Computed values

At the DFT-r2SCAN level, a Si dangling bond (backed by three N) near the interface of Si3N4 on the polar faces of Al0.25Ga0.75N (1.0 Å into the amorphous Si3N4 from interface 2, the N face, (000-1), of Al0.25Ga0.75N against Si3N4, total charge +1, reaction: Si-H + H on an anion → bare Si + H2) (remark: one path at one site in one model; the end is hardly a minimum; not checked against measurements) shows an energy of the final configuration relative to an isolated uncharged dangling bond, H2 in vacuum and a hole at the valence-band maximum of Al0.25Ga0.75N of -2.10 eV.